Computed values

Q: What does PBEsol+DMFT give for Ti incorporated on the Cu sublattice in orthorhombic Cu2MgSiS4 [Pmn2_1] (1 out of 8)?
A: The maximum long-time d-shell magnetic moment in the paramagnetic phase is 2.654 Bohr magnetons and the largest instantaneous d-electron local moment is 2.787 Bohr magnetons.

Task: estimate the PBEsol+DMFT result for hexagonal Co-Pd-Ni compound CoPdNi2(11-20) [P-6m2] (3.8 Å slab).
Answer: maximum long-time d-shell magnetic moment in the paramagnetic phase 1.672 Bohr magnetons, largest instantaneous d-electron local moment 1.909 Bohr magnetons and mass enhancement m*/m 4.412

Task: estimate the PBEsol+DMFT result for Ni substituting for Mn in Mn3Co8Si5 [Pm-3m] (1 in 6).
Answer: maximum long-time d-shell magnetic moment in the paramagnetic phase 3.347 Bohr magnetons and largest instantaneous d-electron local moment 3.535 Bohr magnetons

Q: What does PBEsol+DMFT give for tetragonal Fe-Co-Ga compound FeCo3Ga2 [P4/mmm]?
A: The maximum long-time d-shell magnetic moment in the paramagnetic phase is 2.530 Bohr magnetons and the largest instantaneous d-electron local moment is 2.752 Bohr magnetons.

Q: What does PBEsol+DMFT give for rhombohedral KCrS2 (potassium chromium disulfide) [R3m]?
A: The maximum long-time d-shell magnetic moment in the paramagnetic phase is 3.146 Bohr magnetons and the largest instantaneous d-electron local moment is 3.346 Bohr magnetons.

Q: What does PBEsol+DMFT give for a (10-11)-cut slab of HfB2 (hafnium diboride) (thickness ~15 Å, Ti replacing the outermost Hf atoms)?
A: The maximum long-time d-shell magnetic moment in the paramagnetic phase is 0.081 Bohr magnetons, the largest instantaneous d-electron local moment is 1.541 Bohr magnetons and the mass enhancement m*/m is 1.061.

Task: estimate the PBEsol+DMFT result for hexagonal Ni-Fe compound Ni3Fe(0001) [P6_3/mmc] (4.0 Å slab).
Answer: maximum long-time d-shell magnetic moment in the paramagnetic phase 2.717 Bohr magnetons and largest instantaneous d-electron local moment 2.871 Bohr magnetons

Q: What does PBEsol+DMFT give for TiMn2Al [Fm-3m]?
A: The maximum long-time d-shell magnetic moment in the paramagnetic phase is 1.591 Bohr magnetons and the largest instantaneous d-electron local moment is 2.460 Bohr magnetons.

Q: What does PBEsol+DMFT give for Pb incorporated on the Ge sublattice in tetragonal yttrium iron germanide (YFeGe) [I4/mmm] (1 out of 10)?
A: The maximum long-time d-shell magnetic moment in the paramagnetic phase is 0.489 Bohr magnetons and the largest instantaneous d-electron local moment is 1.822 Bohr magnetons.

Q: What does PBEsol+DMFT give for orthorhombic Nb-Co-Al compound NbCoAl [Amm2]?
A: The maximum long-time d-shell magnetic moment in the paramagnetic phase is 0.223 Bohr magnetons and the largest instantaneous d-electron local moment is 1.752 Bohr magnetons.

Task: estimate the PBEsol+DMFT result for neutral Al on the Ni site in tetragonal Ir-Co-Ni-Al compound Ir2CoNiAl4 [P4/mmm] (32-atom host supercell).
Answer: maximum long-time d-shell magnetic moment in the paramagnetic phase 0.359 Bohr magnetons and largest instantaneous d-electron local moment 1.373 Bohr magnetons

Q: What does PBEsol+DMFT give for hexagonal NiZr2AsP [P6_3/mmc]?
A: The maximum long-time d-shell magnetic moment in the paramagnetic phase is 0.006 Bohr magnetons, the largest instantaneous d-electron local moment is 0.968 Bohr magnetons and the mass enhancement m*/m is 1.024.

Task: estimate the PBEsol+DMFT result for a neutral Rh vacancy in tetragonal Fe-Rh-Ni compound FeRhNi2 [I4/mmm] (36-atom host supercell).
Answer: maximum long-time d-shell magnetic moment in the paramagnetic phase 2.663 Bohr magnetons and largest instantaneous d-electron local moment 2.855 Bohr magnetons

Q: What does PBEsol+DMFT give for a (110)-cut slab of Ti-Ir-Cu compound Ti4IrCu (film thickness ~8 Å)?
A: The maximum long-time d-shell magnetic moment in the paramagnetic phase is 0.513 Bohr magnetons, the largest instantaneous d-electron local moment is 1.754 Bohr magnetons and the mass enhancement m*/m is 1.254.

Task: estimate the PBEsol+DMFT result for the (110) facet of tetragonal NiSe (nickel selenide) [P4_2/mnm] (9.1 Å slab).
Answer: maximum long-time d-shell magnetic moment in the paramagnetic phase 0.727 Bohr magnetons, largest instantaneous d-electron local moment 1.093 Bohr magnetons and mass enhancement m*/m 2.648

Task: estimate the PBEsol+DMFT result for cubic Ir-Rh compound Ir3Rh(111) [Pm-3m] (4.4 Å slab).
Answer: maximum long-time d-shell magnetic moment in the paramagnetic phase 0.169 Bohr magnetons, largest instantaneous d-electron local moment 1.303 Bohr magnetons and mass enhancement m*/m 1.065